Calculated properties

Q: What does r²SCAN+SOC give for FeNiPt6 in P4/mmm, No. 123?
A: The magnetocrystalline anisotropy K is -0.86 MJ/m³, the magnetocrystalline anisotropy (MCA) is -0.31 meV per magnetic atom and the magnetization due to electron spin is 0.63 T.

Q: What does DFT (r2SCAN) give for ZrMn2BC in Cmcm, No. 63?
A: The (ρλ)_max (worst transport axis) is 52.5 ×10⁻¹⁶ Ω m².

Q: What does r²SCAN+U shifted to the HSE06 gap give for KGeWO5 in C2/c?
A: The calculated offset of the absorption onset above the band gap is 0.30 eV, the energy at which direct absorption first reaches 10 per micrometre is 1.74 eV and the limiting efficiency of a 0.5-micrometre-thick solar cell based on the direct absorption spectrum is 22.9 %.

Q: What does r²SCAN+U give for CuMg30NiO32 in P4/mmm, No. 123?
A: The electron effective mass along c is 46 m₀.

Task: estimate the r²SCAN shifted to the HSE06 gap+SOC result for K2AcBiS4 in P2/m, No. 10.
Answer: 589 nm index of refraction with vibration direction nearly normal to (001) 2.54, n (λ = 589 nm, E at 3° to a) 2.77 and n (E ∥ b, λ = 589 nm) 2.89

Q: What does DFT (r2SCAN) give for juangodoyite Na2Cu(CO3)2?
A: The electron effective mass at 3° from the c axis is 8.8 m₀ and the b-axis electron effective mass is 13 m₀.

Task: estimate the r²SCAN+rVV10 result for CsBeMnSe3 in Cmcm, No. 63.
Answer: g(EF) 0.36 per eV per atom

Task: estimate the r²SCAN+rVV10 result for K4Np3VS8 in R-3m, No. 166.
Answer: DOS at EF with SOC 0.19 per eV per atom

Task: estimate the DFT (r2SCAN) result for LaCoSn2 in Pnma.
Answer: absolute value of eQV_zz/h at the cobalt nucleus 26.8 MHz and frequency of the uppermost Co NQR line 5.66 MHz

Task: estimate the r²SCAN+rVV10 shifted to the HSE06 gap result for SnBr4 in P21/c.
Answer: energy at which direct absorption first reaches 1 per micrometre 3.67 eV, calculated offset of the absorption onset above the band gap 0.02 eV, energy at which direct absorption first reaches 10 per micrometre 3.91 eV, 589 nm absorption coefficient due to k-conserving transitions 0.00 per μm and limiting efficiency of a 0.5-micrometre-thick solar cell based on the direct absorption spectrum 0.6 %

Task: estimate the DFT (r2SCAN) result for Li3SmY2S6 in C2/m.
Answer: ΔEf -2.11 eV per atom

Task: estimate the DFT (r2SCAN) result for CaPtGaSn in C2/m, No. 12.
Answer: interband ε2 averaged over 800–2500 nm 30